| Crystal | Space group | System | Functional | Remark | Voronoi spin population of the atom [electrons] |
|---|---|---|---|---|---|
| HfO$_2$ | No. 29 | point defect Lu$_\text{Hf}$, charge +1, spin 1, about C1 symmetry, nucleus: Hf with 7 O at 2.02 to 2.18 Å, 3.13 Å from the atom with the most spin | DD-PBE0 on HSE06 geometries | a lower, rearranged state exists; the electron may be partly the host's own | -0.023 |
| 4H-SiC | - | point defect Re$_\text{Si}$, 4H polytype, charge 0, spin 1/2, on the hexagonal site of Si, about Cs symmetry, nucleus: Si with 4 C at 1.88 to 1.90 Å, 3.12 Å from the atom with the most spin, mean of 2 alike | PBEsol on HSE06 geometries | a mean over unlike nuclei or directions | 0.008 |